Calculated properties

Crystal	Space group	System	Method	E_f(q = +1, EF = E_VBM) [eV]	E_f(q = 0, EF = E_VBM) [eV]	E_f(q = -1, EF = E_VBM) [eV]
In4As3P	P-43m	interstitial H, in the growth that favours it most	r2SCAN+rVV10 with HSE06 band edges	0.98	1.63	3.00